DFT results

At the r²SCAN+rVV10 level, CuIn3Sb2Te2 (P-4m2) shows a formation energy of -0.26 eV/atom. According to full matrix elements in PBEsol, on HSE06's bands, BeCd3Se4 (I-42m) (carriers: holes) has a hole mobility from full matrix elements of 56 cm²/(V s). At the r²SCAN+rVV10 level, Ga3Zr2 (Fdd2) shows a width of the hyperbolic range of photon energy of 0.00 eV, a chroma C* of 4, a lightness L* of 76, a redness a* of 1, a yellowness b* of 4 and a least plasma energy over polarisations of 2.63 eV. At the r²SCAN level, the (130) surface of YAlC (Cmcm) shows a work function of 2.83 eV. At the r²SCAN+rVV10 level, the (111) surface of Ba(O2)2 (C2/c) shows a surface energy of 0.46 J/m2. At the linear response in r²SCAN level, Al8BC5 (Cm) shows an electron-phonon coupling λ of 0.34. According to r²SCAN+rVV10, BaCaZr2O6 (Imm2) has a density of 5.46 g/cm³, an energy above competing phases of 45 meV/atom and a cohesive energy of 6.96 eV/atom. According to r²SCAN, AlInNa2S4 (I-4) has a magnetic moment of 0.00 μB/atom. According to r²SCANh, Mo3SrO10 (P2_1/c) has a static dielectric constant of 25.1. At the r²SCAN level, the (301) ZnBaSb2 surface (Pnma) shows a work function of 3.82 eV. According to r²SCAN+U, with HSE06's ε∞, Al3VO6 (R3) has a static dielectric constant of 11.9. At the r²SCAN level, ZnZr4Si (P4/mcc) shows a shear modulus of 52 GPa and a Young's modulus of 135 GPa. At the r²SCAN level, MnCo3Si4 (R3) shows a density of 6.61 g/cm³, an energy above competing phases of 32 meV/atom and a cohesive energy of 4.93 eV/atom. According to r²SCANh, InKO2 (R-3m) has a calculated band gap of 3.67 eV. At the isotropic Eliashberg theory in r²SCAN level, NiP3 (Im-3) shows a superconducting temperature by isotropic Eliashberg theory of 4.8 K. According to HSE06, CaC2-type barium peroxide has a calculated least direct gap of 3.82 eV. At the r²SCANh level, Na7SbO6 (R3) shows a magnetic moment of 0.00 μB/atom. According to r²SCAN+D4, AlGeTe3 (P-31m) has a shear modulus of 16 GPa and a Young's modulus of 39 GPa. At the r²SCAN level, the (151) C49 titanium disilicide surface (Cmcm) shows a work function of 4.38 eV. As measured, TiSi2 (Fddd) has a work function of 4 eV. At the Boltzmann equation in r²SCAN+U level, Cu3GdBa2O6 (P4/mmm) (remark: without scattering by spins) shows a ratio of the best direction's lattice thermal conductivity to the worst's at 300 K by the Boltzmann equation in r2SCAN+U of 2.51, a lattice thermal conductivity in its worst direction at 300 K by the Boltzmann equation in r2SCAN+U of 2.04 W/(m K) and a mean lattice thermal conductivity at 300 K by the Boltzmann equation in r2SCAN+U of 4.10 W/(m K). At the r²SCANh level, Zn2HgSe3 (Fdd2) shows a calculated least direct gap of 1.41 eV, a calculated band gap with spin-orbit coupling of 1.30 eV, a density of 6.38 g/cm³ and an energy above competing phases of 9 meV/atom. According to r²SCAN, TiMnCa2O6 (P2_1/c) has a formation energy of -3.05 eV/atom. At the r²SCAN with independent particles and HSE06's gap, at 589 nm level, Ga2BaSb2O7 (R32) (gap: HSE06, wavelength: 589, thickness: 500) shows a refractive index at 589 nm, if that lies below the direct gap of 1.87 and a birefringence at 589 nm, if that lies below the direct gap of 0.094. According to MPB, on r²SCAN+rVV10 with the gap of HSE06, CaSb2Te4 (R-3m) (gap: HSE06, wavelength: 1550, height: 155) has a least pitch of two waveguides at 1550 nm of 785 nm. According to r²SCAN+U, Mn7SiO12 (I4_1/acd) has a free path beyond which half of the heat is carried at 300 K by the Boltzmann equation in r2SCAN+U of 25.9 nm and a share of the heat-carrying phonons' scattering that is by four-phonon collisions at 300 K by the Boltzmann equation in r2SCAN+U of 10.0 %. At the r²SCAN+rVV10 level, Sb2OSe2 (C2/m) shows a volume of 24.0 Å³/atom. According to HSE06, GaAuSe2 (I-42d) (remark: without spin-orbit coupling) has a calculated band gap of 0.06 eV. At the a photodiode's simulation (drift-diffusion, with HSE06's gap and carriers and r²SCAN's spectrum) level, Cu2CeK2S4 (C2/m) shows a bandwidth-efficiency product of 0.00 GHz and a quantum efficiency at 850 nm of 0.00 %. According to TASK, defect chalcopyrite CdAl2Te4 (I-4) has a calculated excess of the least direct gap over the band gap in TASK of 0.05 eV. According to Boltzmann equation in PET-MAD, on a structure that the potential relaxed and DFT didn't, Hg3Te2Se (Imm2) (temperature: 300) has a mean width of the phonons, as a share of their frequency, at 300 K by the Boltzmann equation in a learned potential of 7.57 %, a share of the lattice thermal conductivity that is tunnelling between modes at 300 K by the Boltzmann equation in a learned potential of 10.18 %, a share of the heat-carrying phonons' scattering that is by four-phonon collisions at 300 K by the Boltzmann equation in a learned potential of 55.5 % and a free path beyond which half of the heat is carried at 300 K by the Boltzmann equation in a learned potential of 42.3 nm. According to r²SCAN+rVV10, the (11-1) surface of MgZn3O4 (Cm) has a surface energy of 1.38 J/m2. According to r²SCAN, lithium scandate (I4_1/amd) has a formation energy of -3.25 eV/atom.